r²SCAN+rVV10 run on FePdSnGeS4 [P-1] finished: energy of formation = -0.29 eV per atom
r²SCAN+U+rVV10 run on TiSbO2(CO3) [P21/m] finished: energy of formation = -1.98 eV per atom